Simulation summary

We ran hybrid DFT (HSE06) on a pair made of a vacant oxygen site and carbon substituting for oxygen in baddeleyite (zirconia) (charge +1, spin 1/2, on the O site with 4 Zr at a mean 2.21 Å and the O site with 3 Zr at a mean 2.09 Å, about C1 symmetry, nucleus: Zr with 6 O at 2.07 to 2.24 Å and 1 C at 2.38 Å, 2.38 Å from the atom with the most spin) (remark: this charge is never the stable one) and found that its Nf↑ − Nf↓ in the atom's PAW sphere is 0.002 electrons. When a pair made of a vacant oxygen site and carbon substituting for oxygen in HZO in Pc, monoclinic (polar orthorhombic phase, Hf and Zr in alternate (001) planes, charge -1, spin 1/2, on the O site with 1 Hf and 2 Zr at a mean 2.11 Å and the O site with 2 Hf and 2 Zr at a mean 2.19 Å, about C1 symmetry, nucleus: Zr with 6 O at 2.11 to 2.23 Å, with the most spin) is calculated with hybrid DFT (HSE06) (remark: this charge is never the stable one), the Nf↑ − Nf↓ in the atom's PAW sphere is 0.001 electrons. When antimony substituting for aluminum in alpha-alumina (charge +1, spin 1/2, about C3 symmetry, nucleus: Sb with 6 O at 2.03 to 2.11 Å, part of the defect and with the most spin) is calculated with hybrid DFT (HSE06) (remark: this charge is never the stable one), the Nf↑ − Nf↓ in the atom's PAW sphere is 0.010 electrons.